DFT results

We ran DFT-r2SCAN on L12 Pd3Y and found that its magnetization M is 0.00 μB per atom.
We ran VASP (mBJ) on 0.5 µm of GaIn3AsP3, doped to 1e15 cm⁻³ and found that its reverse bias at breakdown is 27.1 V, its log₁₀ tunnelling current density at breakdown is -12.9 A/cm², its electron impact ionization threshold is 3.08 eV and its drift velocity of electrons at breakdown is 0.499 10⁷ cm/s.
We ran r2SCAN+rVV10 on the (001) surface of BaW2S7 (C2) and found that its VBM depth below vacuum is 6.86 eV.
When a crystal of ZnO grown at anion share 1 and a temperature of 900 °C, with sodium doping of 10^15.9 per cm³ is calculated with VASP (PBEsol), the Fermi level position at 300 K is 0.256 eV, the acceptor ionization energy is 0.234 eV, the log₁₀(solubility/cm⁻³) is 20.43 and the supersaturation (μ − μ_sat) is -1.32 eV.
When Zn3Rb2O4 (Ibam) is calculated with DFT-HSE06, the calculated energy gap is 3.51 eV.
When GaRh6AcGe3 (P-6m2) is calculated with DFT-r2SCAN, the density ρ is 10.64 g cm⁻³, the energy above the convex hull of competing phases is 26 meV per atom, the atomisation energy per atom is 5.32 eV atom⁻¹ and the total DOS at the Fermi energy is 0.39 per eV per atom.
We ran VASP (PBEsol) on a crystal of WSe2 grown at anion share 0.75 and a temperature of 1000 °C, with tantalum doping of 10^20.6 per cm³ and found that its log10 of the hole concentration in cm⁻³ is 20.60, its log₁₀(solubility/cm⁻³) is 21.07 and its supersaturation (μ − μ_sat) is -0.305 eV.
When the (110) surface of Pt3Si (I4/mcm) is calculated with DFT-r2SCAN, the surface formation energy is 1.68 J/m^2.
When Na3BO3 (P63/m) is calculated with a calculation of Eu²⁺'s light (r2SCAN+U ΔSCF and a learned potential's force constants), the luminescence bandwidth of divalent europium at 300 K is 375 meV.
When TaHf3 (Fm-3m) is calculated with DFT-r2SCAN, the maximum magnetic moment on an individual atom is 0.83 Bohr magnetons, the volume magnetization μ0M is 0.02 T and the unsigned degree of spin polarisation at EF is 38 %.
When PaLaF8 (P422) is calculated with DFT-r2SCAN, the calculated minimum direct energy gap is 4.92 eV.
When Ru2GdP2 (I4/mmm) is calculated with DFT-r2SCAN, the average volume per atom is 15.8 Å^3/atom.
When MgBaH4 (Cmcm) is calculated with DFT-r2SCAN, the density ρ is 3.40 g cm⁻³, the energy above the convex hull of competing phases is 5 meV per atom and the atomisation energy per atom is 2.69 eV atom⁻¹.
When Nb2TeSe2O13 (C2) is calculated with HSE06+D3, the formation energy is -1.43 eV atom⁻¹.
When potassium tantalate(100) (Pm-3m) is calculated with band alignment in G0W0 (on r2SCAN's bands), the quasiparticle ionisation energy (IE) from G_0W_0 is 5.74 eV and the electron affinity χ of the lowest-energy surface from G_0W_0 is 1.84 eV.
We ran G0W0 from r2SCAN on ThSnF8 (Pmm2) (start: r²SCAN) and found that its minimum direct G0W0 band gap (r2SCAN starting point) is 7.58 eV and its minimum direct gap minus fundamental gap from G0W0 on top of r2SCAN is 0.08 eV.
We ran VASP (RPBE) on Ni3Ag/Ni(111) at +2% strain, 277 °C and found that its lowest swap energy with the first subsurface layer is 1.04 eV, its E_ads(CO) is -1.46 eV, its C–O stretch frequency of on-top CO is 2020 cm-1 and its CO surface coverage is 0.33 ML.
We ran DFT-r2SCAN on orthorhombic dicalcium silicide(011) and found that its surface formation energy is 0.80 J/m^2.
We ran r2SCAN+rVV10 on LaPt4B (P6/mmm) and found that its average volume per atom is 16.5 Å^3/atom.
We ran DFT-PBEsol on TaSr5KO8 (Immm) and found that its formation energy is -2.80 eV atom⁻¹.
When strontium bromide (P-3m1) is calculated with DFT-r2SCAN, the density ρ is 3.52 g cm⁻³, the energy above the convex hull of competing phases is 39 meV per atom and the atomisation energy per atom is 3.87 eV atom⁻¹. Experimentally, SrBr2 (P4/n) has a density of 4.216 g/cm³ (297 K) and a cohesive energy of 263.6 kcal/mol.
We ran HSE06, with the vacuum from r2SCAN+rVV10 on niobium dioxide bromide(001) (P2_1/m) and found that its ionization energy (HSE06) is 7.89 eV and its EA (HSE06, most stable surface) is 5.18 eV.
We ran r2SCAN+rVV10 on Zn3S2F2 (C2/c) and found that its average volume per atom is 16.3 Å^3/atom.
When a neutral O monovacancy (V_O) in scheelite-type zirconium germanate is calculated with DFT-r2SCAN, the change in total supercell magnetisation on introducing a vacancy is 0.00 Bohr magnetons.